Simulation summary

| Compound | Symmetry | Case | Method | Result | experiment |
|---|---|---|---|---|---|
| MgSiSb2 | Pna21 | (0 1 0) face, 4.5 Å film | PBE+D3(BJ) | ionization potential 4.88 eV | - |
| ZrSnSe4 | C2/m | freestanding sheet, 2 layers | DFT (LDA) | work function 6.09 eV | - |
| quartz (silica) | P3221 | (0001) face, 5.5 Å film | DFT (r2SCAN) | ionization potential 8.59 eV | SiO2 (amorphous): ionisation energy = 9.4 eV |
| Y2ScInN4 | I-4m2 | - | DFT-PBE | mean electron effective mass 0.32 electron masses | - |
| ordered CdS0.5Se0.5 | Pmn21 | - | DFT-PBE | calculated band gap 0.88 eV | - |
| Sn2GeSi3N8 | Pm | - | HSE06@PBE | calculated band gap 3.11 eV | - |
| CuAl7 | C2/m | - | DFT-PBEsol | density of states within about 0.4 eV of the Fermi level 0.376 states/eV per atom | - |
| AlBAs2 | R3m | (11-20) face, 9.3 Å film | DFT-PBE | electron affinity 4.48 eV | - |
| ordered Ta0.8Nb0.2C | - | (100) surface slab, about 9 Å thick ({211} on the underlying cubic axes) | DFT-PBEsol | work function 3.91 eV | - |
| NiAs-type MnSb | P63/mmc | (10-10) surface, 14.2 Å film | DFT-PBE | surface energy 0.80 J/m² | - |
| WHfO4 | Pmmm | (010) surface, 10.3 Å film | DFT (r2SCAN) | work function 5.62 eV | - |
| GaAl2N3 | P-3m1 | C on the N site (C_N) (site 4 of 4), 1 in 24 | DFT-PBE | lattice constant a 2.924 Å; lattice constant c 14.43 Å; mean distance from the doped site to its 6 nearest neighbours 2.110 Å; change in volume per atom 0.474 % | - |